| formula | space group | method | remark | E<sub>form</sub> [eV/atom] |
|---|---|---|---|---|
| Cs<sub>2</sub>Sr<sub>2</sub>PAs | P4mm | TPSS | doubtful: it includes the strain energy of another functional's geometry | -0.83 |
| Rb<sub>2</sub>SrZn<sub>2</sub>S<sub>4</sub> (rubidium strontium zinc sulfide) | C2/m | MACE-MPA-0 (machine-learned potential) | - | -1.24 |